Simulation summary

Crystal, Space group, Method, Result
Ce6Mg23Si, Fm-3m, r2SCAN meta-GGA, bulk modulus 39 GPa
cesium cadmium palladium fluoride (CsCdPdF₆), Imma, r2SCAN meta-GGA, electron mass (along c) 1.3 m_e; electron mass (along a) 2.9 m_e
tantalum aluminum carbide (Ta₄AlC₃), P6₃/mmc, r2SCAN meta-GGA, mean interband ε2 from 800 to 2500 nm 21
radium rhodium chloride (Ra₄RhCl₄), C2/m, r²SCAN+rVV10, states at Fermi level with spin-orbit coupling 0.29 per eV per atom
palladium platinum antimonide (PdPt₅Sb₂), Pbam, r2SCAN meta-GGA, volume 17.1 Å³ per atom
scandium gold zinc carbide (Sc₄AuZnC₂), P6̄m2, r2SCAN meta-GGA, states at the Fermi level per eV per atom of its element (Sc 3d) 0.41; states at the Fermi level per eV per atom of its element (Au 5d) 0.033; states at the Fermi level per eV per atom of its element (Zn 3d) 0.005; states at the Fermi level per eV per atom of its element (C 2p) 0.10
nickel gold silicide (Ni₄Au₂Si₇), C2/m, r2SCAN meta-GGA, nearest neighbours (Ni–Si) 2.25 Å; nearest neighbours (Au–Si) 2.53 Å
Ca2Si3, Cmcm, r2SCAN meta-GGA, states at the Fermi level 0.42 per eV per atom
titanium osmium selenide (Ti₃OsSe₈), C2/m, HSE06 hybrid DFT, sizes of the largest moments within atomic spheres (Os) 0.98 μB
C₁₅H₁₀N₂O₂S, Cc, r²SCAN+rVV10, nearest neighbours (H–N) 1.02 Å; nearest neighbours (C–H) 1.08 Å; nearest neighbours (C–O) 1.21 Å; nearest neighbours (C–N) 1.30 Å; nearest neighbours (C–C) 1.38 Å; nearest neighbours (C–S) 1.75 Å
Na2H4TeO6, C2/c, r²SCAN+rVV10, gap slope with pressure 59.9 meV/GPa; calculated gap slope with log volume -2.66 eV; calculated least direct gap slope with log volume -2.63 eV; hydrostatic bulk modulus 44.3 GPa
Nb₁₄WFe intermetallic, Cmmm, r2SCAN meta-GGA, field gradient Vzz (W) 15.7 ×10²¹ V/m²; field gradient's asymmetry (W) 0.44